DFT results

Q: What does PBE give for Cd₃Hg₃S₃Se₂Te(10-10) (No. 157) (12.8-Å-thick slab)?
A: The ionization energy is 5.48 eV.

Q: What does PBE give for AgAu₃ (No. 221)?
A: The near-Fermi-level density of states (DOS, window half-width ≈ 0.4 eV) is 0.278 states/eV per atom, the arithmetic mean of the Voigt and Reuss shear moduli is 19.04 GPa, the polycrystalline Young's modulus (Hill) is 54.09 GPa and the enthalpy of mixing ΔH_mix with respect to pure Fm-3m silver and Fm-3m gold is -44.19 meV per atom.